Calculated properties

| crystal | space group | method | result |
|---|---|---|---|
| LaRuAl4Si2 | P4/mmm | DFT (r2SCAN) | Bader volume averaged over La sites 21.8 Å^3; Bader volume averaged over Ru sites 37.5 Å^3; Bader volume averaged over Al sites 8.3 Å^3; Bader volume averaged over Si sites 26.7 Å^3 |
| Y3Au4Sn2Si2 | Immm | DFT (r2SCAN) | Bader volume averaged over Y sites 16.1 Å^3; Bader volume averaged over Au sites 25.0 Å^3; Bader volume averaged over Sn sites 21.7 Å^3; Bader volume averaged over Si sites 20.3 Å^3 |
| Ba2Au3Zn4Ga | P-4m2 | DFT (r2SCAN) | Bader volume averaged over Ba sites 25.9 Å^3; Bader volume averaged over Au sites 28.0 Å^3; Bader volume averaged over Zn sites 16.9 Å^3; Bader volume averaged over Ga sites 21.4 Å^3 |
| KMnPuS3 | Cmcm | r2SCAN+rVV10 | Bader volume averaged over K sites 21.5 Å^3; Bader volume averaged over Mn sites 13.1 Å^3; Bader volume averaged over Pu sites 20.3 Å^3; Bader volume averaged over S sites 32.4 Å^3 |